Compound & Case & Method & Remark & Segregation energy from a substitutional site in bulk CuAl2 (negative if bound) [eV] \\
\hline
Ag replacing Al at the (211) twin in θ CuAl2 & Al substitutional site, 1.3 Å off the boundary plane, 1 solute/0.74 nm² & r2SCAN meta-GGA & not checked against measurements & -0.25 \\